1. Nb4N5 (I4/m): DFT-r2SCAN γ (most stable face and termination, N-rich limit) 1.32 J m-2
2. ZnZr₆N₃ (P2₁/m, no. 11): DFT-r2SCAN γ (most stable face and termination, N-rich limit) 1.69 J m-2, N-rich-limit work function ϕ of the energetically favoured termination of the easiest-to-form face 3.76 eV